Computed values

* Sc-Ni-Pd-Bi compound Sc2NiPdBi2 [Pm, no. 6]: DFT-r2SCAN mean Bader atomic volume of scandium 12.1 Å3, mean Bader atomic volume of nickel 18.1 Å3, mean Bader atomic volume of palladium 23.4 Å3, mean Bader atomic volume of bismuth 31.1 Å3
* Ba-Pd-In compound Ba8Pd2In3 [C2/m, no. 12]: DFT-r2SCAN mean Bader atomic volume of barium 35.9 Å3, mean Bader atomic volume of palladium 44.8 Å3, mean Bader atomic volume of indium 53.5 Å3